We ran HSE06 on La3Sb5Te12 [R3m, no. 160] and found that its computed band gap is 0.7 eV.
We ran HSE06 on AlFeH2O4 [Pmn21, no. 31] and found that its computed band gap is 3.2 eV.
We ran HSE06 on Mg2RuH4 [Cmcm] and found that its computed band gap is 1.6 eV.
When AgAlP2S3Se3 [P-3, no. 147] is calculated with HSE06, the computed band gap is 2.6 eV.
When Al4As2CuNa [R-3m, no. 166] is calculated with r2SCAN, the computed band gap is 0.0 eV.
When SiB2O5 [P212121] is calculated with r2SCAN, the computed band gap is 7.1 eV.
When Mg3(SO4)2(OH)2 [P43212] is calculated with HSE06, the computed band gap is 7.8 eV.
We ran HSE06 on Hg2SnSe4 [P212121] and found that its computed band gap is 0.9 eV.
We ran r2SCAN+rVV10 on NiSSe [F-43m, no. 216] and found that its computed band gap is 0.0 eV.
We ran r2SCAN on K2S4Si [P-1, no. 2] and found that its computed band gap is 3.1 eV.
We ran DD-r2SCANH with spin-orbit coupling on ordered CuAlTe1.5Se0.5 [Fmm2, no. 42] and found that its computed band gap is 1.6 eV.
When In6RuSi2O8 [Fm-3m] is calculated with r2SCANh, the computed band gap is 1.0 eV.
When LaBi3Te6 [C2/m] is calculated with HSE06, the computed band gap is 1.6 eV.
When Ag2CdMg2Te4 [C2/m, no. 12] is calculated with HSE06, the computed band gap is 0.9 eV.
We ran r2SCAN on CoCuBe6 [Fm-3m] and found that its computed band gap is 0.0 eV.
When O8SnTi3 [P2/m, no. 10] is calculated with B3LYP, the computed band gap is 4.0 eV.
When MgTiF6 [R-3] is calculated with HSE06, the computed band gap is 7.0 eV.
When B2Fe5Ni [Amm2, no. 38] is calculated with r2SCAN, the computed band gap is 0.0 eV.
We ran r2SCAN on Ba3HfNb4O15 [P4bm, no. 100] and found that its computed band gap is 2.7 eV.
When AgMg2AlTe4 [I-4] is calculated with HSE06, the computed band gap is 2.5 eV.
When Ge2SeZn [R3m, no. 160] is calculated with r2SCAN, the computed band gap is 0.8 eV.
When BaH3Na [Pnma, no. 62] is calculated with HSE06, the computed band gap is 3.7 eV.
When WBSe3 [P-3m1] is calculated with HSE06+D3, the computed band gap is 1.5 eV.
We ran r2SCAN on Al9Cu5S20Ti [C2/m, no. 12] and found that its computed band gap is 0.0 eV.